First-principles data

Formula; Symmetry; Method; Remark; Formation energy per atom [eV/atom]; experimental value
ordered Zr0.25Ti0.75Si; Cm, no. 8; r²SCAN; -; -0.81; -
half-Heusler MgPtSb; -; r²SCAN; -; -0.78; -
ScBr2Cl; C2/m; vdW-DF2; -; -2.17; -
ZrTi2InC; P4/mmm; HSE; -; -0.62; -
NbVB8; C2/m, no. 12; HSE; -; -0.19; -
Hf3Si3N8; R-3m, no. 166; r²SCAN; -; -1.19; -
RbZnCdBO3Cl2; R3, no. 146; HSE; -; -1.88; -
ordered SrS0.25Se0.75; Cmmm, no. 65; SCAN; doubtful: it includes the strain energy of another functional's geometry; -2.37; -
Ca2Ir2GaSi; P4mm, no. 99; GGA-PBEsol; -; -0.72; -
Sr2Ca3Bi2O2; P-4m2, no. 115; GGA-PBEsol; -; -1.80; -
ordered MgPb2Te0.5S0.5Se2; C2/m, no. 12; GGA-PBEsol; -; -0.70; -
HfTaTi2N4; Pmm2; r²SCAN; -; -1.67; -
Ba6SnPb2Ge3; C2; PET-OMat-S (machine-learned potential); -; -0.59; -
ordered Mg0.2Hg0.8Se; I-4m2, no. 119; PET-MAD-S 1.6 (machine-learned potential); -; -0.49; -
Li2CrOBr5; Cm, no. 8; r²SCAN; -; -1.31; -
AgNiIn3; P3m1, no. 156; TM; -; -0.09; -
Li2CdGeSe2Te2; C2, no. 5; GGA-PBEsol; -; -0.59; -
TiNb5Sb2; P-4m2, no. 115; r²SCAN; -; -0.37; -
BaIrNiCu; R3m, no. 160; HSE; -; -0.06; -
Ti6Mo2Cu3Ni; I4mm, no. 107; PET-OMat-S (machine-learned potential); -; -0.15; -
CaHe2HfF6; Fm-3m, no. 225; PET-MAD-S 1.6 (machine-learned potential); -; -3.26; -
Pt2ZnGa2; P-3m1; MS0; -; -0.64; -
IrPtGeSi; Pmc2_1, no. 26; MACE-MPA-0 (machine-learned potential); -; -0.56; -
TiZn2Ga; P4/mmm, no. 123; HSE; -; -0.35; -
Sc2ZrPt3; Immm, no. 71; r²SCAN; -; -1.27; -
Rb4HI3; Pm-3m, no. 221; GGA-PBEsol; -; -1.22; -
SiC3O8; C2, no. 5; TM; -; -1.34; -
BaAl2Se4; I4/m; GGA-PBEsol; -; -1.23; -
ordered Ni2Ge0.5Si0.5; P4mm, no. 99; HSE; -; -0.41; -
NbMo2C2; R-3m, no. 166; r²SCAN; -; -0.32; -
ordered CaZnSe0.5S1.5; C2, no. 5; HSE; doubtful: it includes the strain energy of another functional's geometry; -1.44; -
PbC2N2S2; P-1, no. 2; r²SCAN; doubtful: it includes the strain energy of another functional's geometry; 0.00; PbC2N2S2 (C2/c): formation enthalpy = 0.17036 eV/atom